Computed values

A Zn atom (bonded to 4 O at 1.91 to 2.31 Å) in amorphous Ga-Zn oxide (Ga:Zn = 1:1) (defect-free, quenched sample 3) was studied in LAK on r²SCAN geometries (remark: such values missed their lab check; a learned potential made the glass), where its QCC C_Q for Zn-67 equals 37.1 MHz.